DFT results

crystal & symmetry & system & functional & result \\
\hline
Ca1 O6 Ti2 Y1 & Pc & - & r2SCAN+U & density ρ 4.67 g/cm3; energy relative to competing phases 1 meV per atom \\
Co4Rh3Pt & Fmm2 & - & r2SCAN meta-GGA & density ρ 12.02 g/cm3; energy relative to competing phases 46 meV per atom; atomisation energy per atom 5.13 eV atom⁻¹; DOS(E$_{F}$) 0.78 per eV per atom \\
Al3 As2 Ga1 Ni2 & R3m & spin-paired calculation & r2SCAN meta-GGA & average volume per atom 17.2 Å^3/atom \\
Bi1 Na1 Pb2 Se3 Te1 & Pmmm & - & r2SCAN with spin-orbit coupling & energy gap at the r²SCAN level with spin–orbit interaction 0.00 eV \\
Ti2Si & I4/mcm & (112) surface & r2SCAN meta-GGA & work function 3.67 eV \\
Cu2 Mg1 O4 & Imma & - & r2SCAN+U & ΔE$_{f}$ -1.17 eV atom⁻¹ \\
B2 Be2 O5 & Ima2 & - & r2SCAN meta-GGA & density ρ 2.62 g/cm3; energy relative to competing phases 2 meV per atom; atomisation energy per atom 6.52 eV atom⁻¹ \\
O2 Sr1 Y1 & Fd$\bar{3}$m & - & r2SCAN meta-GGA & density ρ 5.70 g/cm3; energy relative to competing phases 184 meV per atom; atomisation energy per atom 5.89 eV atom⁻¹; DOS(E$_{F}$) 0.28 per eV per atom \\
Al7 F17 O2 & C2 & - & r2SCAN meta-GGA & density ρ 3.59 g/cm3; energy relative to competing phases 63 meV per atom; atomisation energy per atom 5.49 eV atom⁻¹ \\
Ca1 Mg1 O5 Rh2 & P2$_{1}$/m & - & r2SCAN meta-GGA & density ρ 6.10 g/cm3; energy relative to competing phases 39 meV per atom; atomisation energy per atom 5.12 eV atom⁻¹ \\
Ge1 Mn1 O4 & Pmma & - & r2SCAN meta-GGA & average volume per atom 9.2 Å^3/atom \\
Fe2 Li1 O4 Rb1 & P$\bar{6}$2c & - & r2SCAN+U & magnetic moment per atom 0.00 Bohr magnetons per atom \\
Ge1 Mg1 P4 Sc2 & Pm & - & r2SCAN+rVV10 & density ρ 3.19 g/cm3; energy relative to competing phases 64 meV per atom; atomisation energy per atom 4.55 eV atom⁻¹; DOS(E$_{F}$) 0.09 per eV per atom \\
CuAl2SiTe6 & C2 & - & r2SCAN+rVV10 & magnetic moment per atom 0.00 Bohr magnetons per atom \\
Al3 Ge1 Pd4 & R3 & - & r2SCAN meta-GGA & magnetic moment per atom 0.00 Bohr magnetons per atom \\
Al1 N6 Ta3 & P2$_{1}$/c & - & r2SCAN meta-GGA & magnetic moment per atom 0.00 Bohr magnetons per atom \\